formula & symmetry & functional & calculated minimum direct energy gap [eV] \\
\hline
CdAgTlSe2 & P3m1, no. 156 & hybrid DFT (HSE06) & 0.97 \\